Computed values

| crystal | space group | system | method | remark | result |
|---|---|---|---|---|---|
| Cu4OSe | P-43m | Bi_Se center, 1 in 4 | DFT-PBEsol | - | average nearest-neighbor distance at the 4-coordinate dopant site 2.552 Å; change in average atomic volume -0.143 % |
| CSi3 | P-4m2 | Co_Si center (next to 4 Si), 1 in 24 | DFT-PBEsol | - | average nearest-neighbor distance at the 4-coordinate dopant site 2.325 Å; change in average atomic volume -6.962 % |
| In4AsN3 | P-43m | Sn_N center, 1 in 12 | DFT-PBE | - | average nearest-neighbor distance at the 4-coordinate dopant site 2.867 Å; change in average atomic volume 4.743 % |
| Ga2Al3P5 | Cm | Zn substituting for Al (site 1 of 3), 16.7% Zn | DFT (r2SCAN) | - | average nearest-neighbor distance at the 4-coordinate dopant site 2.362 Å; change in average atomic volume -0.323 % |
| AuPS4 | I-4 | Hg_Au center, 1 in 4 | DFT (r2SCAN) | - | average nearest-neighbor distance at the 4-coordinate dopant site 2.565 Å; change in average atomic volume 3.004 % |
| LaCuOS | P4/nmm | Cl_S center, 1 in 8 | DFT (r2SCAN) | - | average nearest-neighbor distance at the 4-coordinate dopant site 3.222 Å; change in average atomic volume 4.197 % |
| CdZn3S2Te2 | Cmm2 | Ga_Zn center (site 2 of 2), under -2% of biaxial strain in the (010) plane ({100} on the underlying tetragonal axes), 8.33% Ga | DFT-PBEsol | doubtful | average nearest-neighbor distance at the 4-coordinate dopant site 2.553 Å |
| wurtzite CdS | P63mc | Au substituting for Cd, under -0.8% of biaxial strain in the (0001) plane, 1 in 18 | DFT-PBE | doubtful | average nearest-neighbor distance at the 4-coordinate dopant site 2.503 Å |
| 2H-Si | - | Ga_Si center, 6.25% Ga | DFT-PBEsol | doubtful | average nearest-neighbor distance at the 4-coordinate dopant site 2.405 Å; change in average atomic volume 0.956 % |
| Cu2Cd3Sn3O8 | C2 | Ag_Sn center (site 2 of 2), 1 in 6 | DFT (r2SCAN) | - | average nearest-neighbor distance at the 4-coordinate dopant site 2.825 Å; change in average atomic volume 1.441 % |
| Si4GeC3 | P-43m | Ga_Si center, 12.5% Ga | DFT-PBE | doubtful | average nearest-neighbor distance at the 4-coordinate dopant site 2.147 Å |
| GeSi7C8 | P3m1 | Ga substituting for Si (site 6 of 7), 4.76% Ga | DFT-PBE | doubtful | average nearest-neighbor distance at the 4-coordinate dopant site 2.038 Å |
| ordered Ga0.75Al0.25As | Amm2 | Si_Al center, 1 in 4 | DFT-PBE | - | average nearest-neighbor distance at the 4-coordinate dopant site 2.439 Å; change in average atomic volume 0.561 % |